HSE06 run on SnGeSi2O8 [P2/m], neutral O vacancy (next to 2 Si), 48-site supercell, all Δμ = 0 relative to the elemental phases (remark: doubtful: it includes the strain energy of another functional's geometry) finished: formation energy = 4.23 eV